We ran MACE-MPA-0 (machine-learned potential) on NiLi8 in I4/mmm and found that its lowest optical phonon at the zone centre (negative if imaginary) is 121.1 cm⁻¹.
We ran DFT (PBEsol) on CdZn5S5Se in P3m1 and found that its lowest optical phonon at the zone centre (negative if imaginary) is 29.57 cm⁻¹, its mean electronic relative permittivity is 6.282 and its long-wavelength refractive index (mean over directions) is 2.506.
When RbTl3I4 in Cmmm is calculated with AM05, the lowest optical phonon at the zone centre (negative if imaginary) is 16.97 cm⁻¹.
When Zr8In4Zn3Ga in I4/mmm is calculated with PET-OMat-S (machine-learned potential), the lowest optical phonon at the zone centre (negative if imaginary) is 76.51 cm⁻¹.
When Zr2HfWN4 in C2/m is calculated with SevenNet-l3i5 (machine-learned potential), the lowest optical phonon at the zone centre (negative if imaginary) is -85.73 cm⁻¹.
We ran DFT (PBEsol) on TlCuCdS2 in P2/c and found that its lowest optical phonon at the zone centre (negative if imaginary) is 34.31 cm⁻¹.
When C4H11NO2Te in Pmn21 is calculated with rVV10, the lowest optical phonon at the zone centre (negative if imaginary) is 23.27 cm⁻¹.
When C10H16N4O4 in P21/c (under an applied pressure of 3 GPa) is calculated with PET-OMat-S+D3(BJ) (machine-learned potential), the lowest optical phonon at the zone centre (negative if imaginary) is 18.31 cm⁻¹.